DFT results

compound, space group, method, energy of formation [eV/atom]
tetragonal PbCu2O2, I41/amd, DFT-PBEsol, -0.61
monoclinic Pb4SSe2Te, C2/m, optB88-vdW, -0.59
orthorhombic TaZrMo2P4, Amm2, r2SCAN+SOC, -0.91
orthorhombic Sc3InYN5, Imm2, DFT-PBEsol, -1.53